amorphous In-Ga-Zn oxide (In:Ga:Zn = 2:3:1), O atom (bonded to 1 Ga and 3 Zn; 3.30 Å from the defect) at an O vacancy (charge +2; the missing O was bonded to 2 Ga and 1 Zn; nearest metals Ga at 1.7 Å, Ga at 2.3 Å, Zn at 2.5 Å, Ga at 3.4 Å and Zn at 3.7 Å) by r2SCAN meta-GGA (remark: not checked against measurements; a learned potential made the glass; includes a lasting rearrangement of the glass; without the cell's charged background, about 0.2 eV higher per unit of positive charge; with the core hole its sign may differ) -> initial-state O 1s binding-energy shift (relative to its element's mean in the defect-free film) 0.58 eV, initial-state O 1s binding-energy shift (relative to the same atom without the defect) -0.02 eV
Mo thermal ALD on Mo(321) with MoO2I2 as the precursor and Al(CH3)3 as the co-reactant, doses: 10 Pa for 2 s then 100 Pa for 10 s, with 5 s purges by a mean-field microkinetic model on optB88-vdW//rev-vdW-DF2 (worse than guessing on published processes) (remark: this model missed its lab check; every site acts as a step edge in the model; crowding rests on a rough rule; saturation is unsure, as dense layers rebuild the surface; no growth of Mo, with solid C favoured; that may be false, as this functional puts deposition too far uphill) -> net Mo growth per cycle (200 °C) 0.038 atoms/nm²
amorphous In-Ga-Zn-O (In:Ga:Zn = 3:2:1), Ga atom (bonded to 5 O; to 4 O without the defect; 3.76 Å from the defect) at interstitial H (charge -1; as H on metal; nearest metals Zn at 1.7 Å, In at 1.8 Å, In at 2.6 Å, In at 3.3 Å and Ga at 3.7 Å) by r2SCAN meta-GGA (remark: such values missed their lab check; a learned potential made the glass; usually not the lowest form at this charge; the sign means little, as η is near 1) -> quadrupole coupling C_Q of ⁷¹Ga -17.6 MHz, field-gradient asymmetry η 0.97
(CH3)2NNH2 adsorbed on Ir(111) precovered with 3.1 acac per nm², 1.61 nm² cell, acac: acetylacetonate by rev-vdW-DF2 (remark: this method missed its lab check on clean surfaces; the layer has a lower arrangement that the search missed; the search may have missed a lower arrangement of the layer; the clean surface's cell may differ in width; it binds differently on the clean surface) -> change in adsorption energy from the clean surface (positive if weaker) 1.41 eV
clean MgO(100) surface, one impact of a neutral 50 eV Ar atom, incident along the normal, aimed at a point 0.1 Å from the highest Mg atom, on a line that passes 0.10 Å from Mg at the top and 0.09 Å from O 2.1 Å below the top, slab at 0 K, at the moment of the greatest force on the projectile by r2SCAN+rVV10 on r2SCAN geometries (remark: not checked against measurements; one trajectory, not a mean) -> potential energy (relative to the slab at rest and the projectile far away) 21.52 eV
the aqueous equilibrium [Ce(H2O)8]³⁺ + C7H3NO4²⁻ ⇌ [Ce(C7H3NO4)(H2O)6]⁺ + 2 H2O, ligand, in any protonation state: dipicolinate by ωB97M-V/SMD//B3LYP-D4 with 12 explicit outer waters (remark: this method missed its lab check; the method's mean absolute error on like measurements is 2.5 log units; a structure keeps a stray imaginary mode) -> log10 of the binding constant at 25 °C 13.9, standard Gibbs energy of reaction at 25 °C -79.2 kJ/mol
cubic indium phosphide (F-43m), Os on the In site (Os_In), total magnetic moment 0 μB for q = +1 and 1 μB for q = 0 by HSE06 + one-dimensional multiphonon theory (remark: from an extrapolated curve; other routes probably dominate; such values missed their lab check badly, and real capture can be far faster) -> direct multiphonon capture cross-section at 300 K (electron capture at charge +1) 2.1e-16 cm², direct multiphonon capture cross-section at 150 K (electron capture at charge +1) 1.8e-16 cm², direct multiphonon capture cross-section at 450 K (electron capture at charge +1) 1.9e-16 cm², direct multiphonon capture coefficient at 300 K (electron capture at charge +1) 8.5e-09 cm³/s, activation energy of the capture cross-section near 300 K (electron capture at charge +1) 0.00 eV
fluorinated α-Al2O3(0001), with 5.1 terminal F and 5.1 bridging F per nm², recoil ejection of F from the surface, kick along the outward normal to the F atom, which has 3 F-Al bonds to the surface and lies 2.33 Å below the highest atom, 1.37 nm² cell at 0 K, one trajectory after a recoil of 14.99 eV by r2SCAN molecular dynamics -> rise of the F (at 45.65 fs) 3.52 Å, rise of the F (at 58.72 fs) 4.07 Å, rise of the F (at 71.16 fs) 4.54 Å
wurtzite gallium nitride (P63mc), complex formed by P on the N site and Mn on the Ga site (P_N–Mn_Ga), charge +1, spin 3/2, about Cs symmetry, nucleus: Ga with 4 N at 1.92 to 1.98 Å, 2.89 Å from the atom with the most spin, mean of 2 alike by PBEsol on HSE06 geometries (remark: the sign means little, as η is near 1) -> quadrupole coupling eQVzz/h of ⁶⁹Ga 14.8 MHz
B-O bond cleavage in the borosilicate glass cluster model BF2-OSi(OH)3 by HF together with H3PO4 in aqueous solution, explicit solvation by 3 extra waters, 1 molar etchant in preassociated form, associative channel by r2SCAN-D4/SMD//B3LYP-D4 (remark: this method missed its lab check) -> Gibbs energy of the reactant complex relative to the separated reactants (25 °C) 5.1 kJ/mol, Gibbs energy of the first intermediate relative to the separated reactants (adduct, 25 °C) -50.6 kJ/mol, Gibbs energy of the second intermediate relative to the separated reactants (adduct, 25 °C) -35.2 kJ/mol, Gibbs energy of the product complex relative to the separated reactants (25 °C) -40.4 kJ/mol
InGaZnO4, recoiling O atom, layered, Ga/Zn-ordered structure, axes b < a < c, bonded to 3 In and 1 Zn, 182-atom cell at 0 K, kicked about 3° off [-100], 30° from pointing at a bonded neighbour, on a line that passes 1.1 Å from the In atom 1.9 Å ahead, one trajectory after a recoil of 17.2 eV by r2SCAN molecular dynamics (remark: may be off, as a trajectory didn't conserve energy well) -> distance of the struck atom from its site (at 3.12 fs) 0.44 Å, distance of the struck atom from its site (at 3.91 fs) 0.55 Å, distance of the struck atom from its site (at 5.5 fs) 0.75 Å, distance of the struck atom from its site (at 9.03 fs) 1.07 Å, distance of the struck atom from its site (at 12.33 fs) 1.29 Å, distance of the struck atom from its site (at 18.9 fs) 1.72 Å
elementary step Si2H6* ⟶ SiH3SiH2* + H* on a Rh(211) surface precovered with hexafluoroacetylacetonate at 1.7 nm⁻², 1.78 nm² cell, hfac: hexafluoroacetylacetonate by r2SCAN+rVV10//rev-vdW-DF2 (remark: the same calculation in rev-vdW-DF2 missed its lab check on clean surfaces' barriers; the layer rearranges into a higher form than its reference, and a lower one may exist; an adsorbate has partly split; an adsorbed state may be short-lived; the layer has a lower arrangement that the search missed; the search may have missed a lower arrangement of the layer; the saddle is mainly another motion than the bond's breaking; the slab's lower magnetic state isn't used) -> reverse activation barrier from the separately adsorbed products 3.58 eV
amorphous ternary oxide containing gallium and zinc in a mole ratio of 1 to 2, defect-free by r2SCAN ΔSCF (remark: such values missed their lab check; a learned potential made the glass) -> change in the mean binding-energy difference O 1s less Ga 2p (relative to crystalline β-Ga2O3, mean over 7 quenched samples) -0.12 eV, change in the mean binding-energy difference O 1s less Ga 2p (relative to crystalline β-Ga2O3, lowest of 7 quenched samples) -0.21 eV, change in the mean binding-energy difference O 1s less Ga 2p (relative to crystalline β-Ga2O3, highest of 7 quenched samples) -0.02 eV, scatter (1σ) of the change in the mean binding-energy difference O 1s less Ga 2p (over 7 quenched samples) 0.07 eV, change in the mean binding-energy difference O 1s less Zn 2p (relative to crystalline ZnO, mean over 7 quenched samples) -0.23 eV, change in the mean binding-energy difference O 1s less Zn 2p (relative to crystalline ZnO, lowest of 7 quenched samples) -0.35 eV
orthorhombic iridium monosilicide (Pnma), bound I–vacancy pair, with the vacancy on the Si site,, I with 6 Ir and 4 Si neighbors, including Si vacancy formation, chemical potentials from gaseous I2 for I and the pure element for Si by r2SCAN meta-GGA (remark: not checked against measurements) -> solution energy (without zero-point energy) 4.11 eV, solution energy (with zero-point energy) 4.14 eV
amorphous In-Ga-Zn-O (In:Ga:Zn = 3:1:1), O atom (bonded to 2 In, 1 Ga and 1 Zn; 3.99 Å from the defect) at an O vacancy with one H 3.9 Å away (charge +1; as H on metal; the missing O was bonded to 1 In and 3 Zn; the metals nearest to the vacant site are Zn at 2.0 Å, Zn at 2.1 Å, Zn at 2.4 Å, In at 2.5 Å and In at 3.0 Å) by r2SCAN meta-GGA (remark: such values missed their lab check; a learned potential made the glass) -> quadrupole coupling C_Q of ¹⁷O 2.24 MHz, field-gradient asymmetry η 0.29
F-terminated monoclinic HfO2(001) (7.6 bridging F/nm²), Hf atom (bonded to 3 N and 5 C, and to O and F of the surface) of intact adsorbed HfCp(NMe2)3, at a coverage of 0.95/nm² by PBEsol ΔSCF on r2SCAN+rVV10 geometries (remark: not checked against measurements; one of several forms of this termination; the surface is metastable, as it has a lower form; less sure for a transition metal in a compound) -> core-level Hf 4f7/2 binding-energy shift (relative to Hf bonded to 3 N and 5 C in gaseous HfCp(NMe2)3) 1.54 eV
Si0.5Ge0.5(100)-(2×1), with one F on each dimer atom, etch step F2(g) → F (on a further Si and a further Ge) + F (on the site's own Ge), with the surface's Si-Ge parted (the first reaction of F2 near the Ge-Ge back bond of (*Ge)GeF3; once the site has reacted with 2 F2), 1.22 nm² slab cell by r2SCAN+rVV10 (remark: one random arrangement of the alloy) -> zero-point correction to the adsorption energy before reaction 0.02 eV, zero-point correction to the reaction energy (from the separated reactants to the product) 0.05 eV
(100) surface of β-ZrF4, ligand transfer F* + Al(CH3)2(OCH3) → OCH3* + AlF(CH3)2, which hands OCH3 to a top Zr atom (originally bonded to 6 F), 1.54 nm² slab cell by rev-vdW-DF2//r2SCAN+rVV10 (remark: not checked against measurements) -> energy of the most strongly bound state found (relative to the separated reactants) -2.34 eV, reaction energy (from the most strongly bound state found to the separated products) 1.69 eV
TiC (Fm-3m), Y migration by the vacancy mechanism, on Ti's site, paired with a vacancy of Ti, rich limits set by the pure elements or spontaneous vacancies, ignoring other compounds by r2SCAN meta-GGA (remark: this method missed its lab check; an upper bound; a lower path may be missing; diffusion in real samples may be far faster) -> activation energy of diffusion with equilibrium vacancies (Ti-rich) 9.56 eV, activation energy of diffusion with equilibrium vacancies (C-rich) 8.76 eV
hydroxylated monoclinic ZrO2(001), with 7.5 bridging OH per nm², etch step HCl(g) → Cl (on 1 Zr) + H (on 1 O) (HCl splitting its H-Cl bond, starting over Zr and O), 1.07 nm² cell by HSE06-D3(BJ)//r2SCAN+rVV10 (remark: not checked against measurements) -> reaction energy (from the separated reactants to the product) -1.57 eV
cubic platinum dialuminide (Fm-3m), Mo on the Pt site (Mo_Pt) by PBEsol on r2SCAN geometries (remark: not checked against measurements) -> solution energy (against bulk Mo and bulk Pt) 4.44 eV
wurtzite aluminum nitride, complex formed by C on the N site and B on the Al site (C_N–B_Al), charge +2, spin 1/2, about Cs symmetry, nucleus: N with 1 C at 1.53 Å and 3 Al at 1.88 to 2.02 Å, 1.53 Å from the atom with the most spin by PBEsol on HSE06 geometries -> isotropic ¹⁴N hyperfine coupling a -0.99 MHz, axial ¹⁴N hyperfine coupling b (A∥ = a + 2b) 4.61 MHz, quadrupole coupling eQVzz/h of ¹⁴N 3.28 MHz, net spin on the atom (in its Voronoi cell) 0.087 electrons
uncovered Al(111) surface, reaction CoCp(CO)2 → Co(C5H5)(CO)* + CO* (dissociative adsorption), in-plane supercell area 1.10 nm² by RPBE//r2SCAN+rVV10 (remark: r2SCAN+rVV10 missed its lab check on barriers; a higher saddle may lie on the way) -> activation barrier (from the adsorbed state) 0.93 eV, transition-state energy (relative to the separated reactants) 0.86 eV, reverse barrier 0.31 eV
reaction of Ga(OH)F2 with H2O to form Ga(OH)2F and HF in the gas phase by ωB97X-D3(BJ) -> Ga-F distance (reacting bond in the first reactant) 1.73 Å, Ga-F Mayer bond order (reacting bond in the first reactant) 1.04, Hirshfeld charge on the Ga in the first reactant 0.78 e, H-O distance (reacting bond in the second reactant) 0.96 Å, H-O Mayer bond order (reacting bond in the second reactant) 1.00